Computed values

derived from a search for surface states (r²SCAN) gives orthorhombic SrSi4O9 [#40] a surface-to-bulk band gap ratio (semilocal DFT) of 93 %. derived from a search for surface states (r²SCAN) gives orthorhombic Zn3Mg7O10 [#59] (remark: may differ on a face or cut of like energy) a surface-to-bulk band gap ratio (semilocal DFT) of 90 %. derived from a search for surface states (r²SCAN) gives orthorhombic BeMgTe2 [#33] (remark: may differ on a face or cut of like energy) a surface-to-bulk band gap ratio (semilocal DFT) of 99 %. derived from a search for surface states (r²SCAN) predicts that monoclinic aluminum telluride [#9] has a surface-to-bulk band gap ratio (semilocal DFT) of 74 %. derived from a search for surface states (r²SCAN) gives monoclinic Ga4CaO7 [#15] (remark: may differ on a face or cut of like energy) a surface-to-bulk band gap ratio (semilocal DFT) of 86 %. derived from a search for surface states (r²SCAN) predicts that monoclinic Sr4GeSi3O16H8 [#5] (remark: may differ on a face or cut of like energy) has a surface-to-bulk band gap ratio (semilocal DFT) of 91 %. derived from a search for surface states (r²SCAN+rVV10) gives monoclinic BeAg2SiSe2S2 [#5] (remark: a learned potential puts a cut that couldn't be used 0.13 J/m² lower) a surface-to-bulk band gap ratio (semilocal DFT) of 93 %. derived from a search for surface states (r²SCAN) gives orthorhombic Al4InZnAs5Te [#26] a surface-to-bulk band gap ratio (semilocal DFT) of 99 %.